{"compound": "Ne–Ba pair (neutral atoms, isolated)", "system": "positive sign corresponds to δ+ on Ba, lowest electronic state obtained", "method": "scalar-relativistic r²SCAN", "dipole moment (3.25 Å apart) [D]": -1.13, "dipole moment (3.5 Å apart) [D]": -0.92}
{"compound": "Al–O bond cleavage in Al(OH)F(H2O)-OAl(OH)2(H2O) (a cluster model of Al2O3) by HF2⁻ in aqueous solution", "system": "1 M etchant, 3 more waters treated explicitly, bond from the metal to the incoming group forms first", "method": "ωB97M-V/SMD//B3LYP-D4", "remark": "this method missed its lab check; includes the metal's uptake of water; the metal may hold too few waters; forms with a further bridge, which can be much lower, were left out", "Gibbs energy of the product complex relative to the separated reactants (25 °C) [kJ/mol]": -56.5}
{"compound": "Si–Ge bond cleavage in SiH(GeH3)2-GeH3 (a cluster model of SiGe) by OH⁻ in aqueous solution", "system": "3 added explicit waters, c(etchant) = 1 mol/L, along the associative path", "method": "r²SCAN-D4/SMD//B3LYP-D4", "remark": "this method missed its lab check; the change with temperature is unreliable; ωB97M-V's barriers for Ge and SiGe are far above those from measured etch rates", "log10 of the Eyring rate per bond in s⁻¹ (80 °C, 1 mol/L of etchant)": 3.1}
{"compound": "methylated amorphous SiO2 (a model of SiOCH), with 2.8 Si-CH3 and 1.4 OH per nm²", "system": "reaction O-H* + Ru(C6H6)(chd) → O-Ru(C6H6)(chd·H)* (Ru(C6H6)(chd) = (benzene)(1,3-cyclohexadiene)ruthenium) at a full inhibitor layer of (dimethylamino)trimethylsilane (bound by SiMe3(NMe2) + H* → SiC3H9* + C2H7N; 0.7 per nm²), 1.45 nm² cell", "method": "HSE06-D3(BJ)//r²SCAN+rVV10", "remark": "not checked against measurements; one patch of a glass that a learned potential made; the slab may have a lower form", "transition-state energy (relative to the separated reactants) [eV]": 1.11, "activation barrier (from the adsorbed state) [eV]": 1.85, "shift of the transition-state energy by the inhibitor (inhibited less uninhibited surface, each at its best site) [eV]": 0.91, "reaction energy (from the separated reactants to the adsorbed products) [eV]": -0.05}